We ran r²SCAN on Cu3O6Ru (R-3) and found that its magnetic moment is 0.10 μ_B/atom.